DFT results

| Formula | Space group | Case | Functional | Remark | Result |
|---|---|---|---|---|---|
| wurtzite GaN | P63mc | P on N's site next to interstitial F, charge 0, spin 1/2, about Cs symmetry, nucleus: Ga with 3 N at 1.92 to 1.95 Å, 1 F at 2.11 Å and 1 P at 2.35 Å, 2.35 Å from the atom with the most spin | HSE06 hybrid DFT | this charge is never the stable one | nuclear quadrupole coupling constant (NQCC) of gallium-69 38.5 MHz; asymmetry parameter of the electric-field-gradient (EFG) tensor 0.01; atomic spin population (Voronoi partitioning) 0.050 electrons; s-orbital spin population in the atom's PAW sphere 0.002 electrons; l = 1 component of the spin population in the atom's PAW sphere 0.028 electrons; d-orbital spin population in the atom's PAW sphere 0.010 electrons |
| monoclinic Ga$_2$O$_3$ | - | point defect Na$_\text{Ga}$, charge -1, spin 1/2, on the Ga site with 6 O at a mean 2.00 Å, about C1 symmetry, nucleus: Ga with 6 O at 1.94 to 2.07 Å, 4.45 Å from the atom with the most spin | PBEsol on HSE06 geometries | - | nuclear quadrupole coupling constant (NQCC) of gallium-69 11.7 MHz; atomic spin population (Voronoi partitioning) 0.001 electrons |
| InGaZnO4 | P2/m | Ga on Zn's site next to a vacancy of In, Ga and Zn ordered in rows, charge -1, spin 1/2, on the In site with 6 O at a mean 2.19 Å, about Cs symmetry, nucleus: Ga with 5 O at 1.87 to 2.17 Å, 3.7 Å from the atom with the most spin, mean of 2 alike | HSE06 hybrid DFT | - | nuclear quadrupole coupling constant (NQCC) of gallium-69 9.75 MHz; asymmetry parameter of the electric-field-gradient (EFG) tensor 0.35; atomic spin population (Voronoi partitioning) -0.001 electrons |